Computed values

| compound | symmetry | system | theory | κ_L along c at 300 K (r2SCAN-BTE) [W/m-K] |
|---|---|---|---|---|
| AuInTe₄Zn₂ | I-42m | temperature: 300 | r2SCAN | 0.82 |